DFT results

vdW-DF2 gives an isolated sheet of CdS a mean in-plane Young's modulus of the sheet of 55.35 N/m. DFT (PBEsol) gives NaLiV2Se4 (P2/m, No. 10) (uniaxially strained by +1.5% along [001]) a volume of 19 Å³/atom. DFT-LDA predicts that an isolated sheet of Hf2SSe2Te (remark: doubtful) has a work function of 5.1 eV. PET-MAD-S 1.6 (machine-learned potential) gives SrPbTi2O6 (P4/mmm, No. 123) (uniaxially strained by -1% along [001]) a volume of 12 Å³/atom. HSE06@PBE predicts that Ca3SnCl8 (P3m1, No. 156) has a computed band gap of 3.4 eV. DFT (PBEsol) predicts that Sc3InAl2N6 (P3m1, No. 156) has a mean electron mass of 0.40 m_e. GFN1-xTB (tight binding) predicts that In4P3As (R-3m, No. 166) ((10-10) biaxial strain, ε = -1.6%) has an energy relative to the unstrained cell of 3.473 meV/atom and a mean in-plane stress, positive in tension of -1.821 GPa. DFT (r2SCAN) gives MoTaS2Se2 (P3m1, No. 156) (remark: doubtful: it includes the strain energy of another functional's geometry) an energy of formation of -0.9 eV/atom.